Formula & Symmetry & Case & Theory & Remark & Result & measured \\
\hline
TiAl3O6 & R3, rhombohedral & (0001) biaxial strain, ε = +1.5% & MACE-MPA-0 (machine-learned potential) & - & elastic strain energy 6.104 meV atom⁻¹; average in-plane stress (σxx + σyy)/2 (tensile > 0) 6.975 GPa & - \\
CsLuTi2O6 & Amm2, orthorhombic & - & PBEsol+U & - & directionally averaged hole effective mass (harmonic mean) 1.493 m₀ & - \\
CrNbS4 & P-6m2, hexagonal & - & rVV10 & doubtful & length of lattice vector a 3.241 Å; length of lattice vector c 12.14 Å; volumetric mass density 4.109 g cm⁻³; average nearest-neighbor distance 2.417 Å; minimum first-shell distance around Nb 2.475 Å; first-shell Nb bond distance (max.) 2.475 Å & - \\
NbWO5 & I4mm & - & PBEsol & - & volumetric mass density 4.622 g cm⁻³; average nearest-neighbor distance 1.873 Å; length of lattice vector a 5.241 Å; length of lattice vector c 9.330 Å; average Nb-site bond length (5 nearest neighbors) 1.929 Å & - \\
HfSiTe (hafnium silicon telluride) & - & 2D slab & r2SCAN & - & vacuum work function 4.74 eV & - \\
Cs2AgInCl6 double perovskite & Fm-3m & -1% uniaxial strain along [111] & PBEsol & - & min. optical phonon freq. at Γ (imag. as negative) 31.70 cm⁻¹ & - \\
rock salt gallium(III) arsenide & - & - & GFN1-xTB (tight binding) & - & θD^el 235.8 K & GaAs (F-43m): Debye temperature 360 K (effective value at 300 K) \\
TaVN2 & P3m1 & - & PBE & - & cell volume per atom 11.9 Å^3/atom & - \\
Zn3WS6 & Fm-3m, cubic & - & PBE & - & volumetric mass density 4.440 g cm⁻³; average nearest-neighbor distance 2.551 Å; length of lattice vector a 9.496 Å; mean distance between the Zn site and its first-shell neighbors 3.167 Å & - \\
ZnSiO3 (zinc metasilicate) & Pmn2_1, orthorhombic & - & r2SCAN & doubtful & directionally averaged hole effective mass (harmonic mean) 2.461 m₀ & - \\
MgZnO2 & R-3m & - & MACE-MPA-0 (machine-learned potential) & - & ΔE relative to the P-3m1 configuration -2.043 meV atom⁻¹ & - \\
CaF2-type platinum dialuminide & - & (001) biaxial strain, ε = -1% & MEAM (force field) & - & min. optical phonon freq. at Γ (imag. as negative) -36.62 cm⁻¹ & - \\